DFT results

PtI₂Br [#15] / r2SCAN / average bond length from I to its 2 closest atoms 2.812 Å / average bond length from Br to its 2 closest atoms 2.480 Å
ordered Hf₀.₅Zr₀.₅IBrCl [#5] / r2SCAN+D3(BJ) / average bond length from I to its 2 closest atoms 2.886 Å / average bond length from Br to its 2 closest atoms 2.675 Å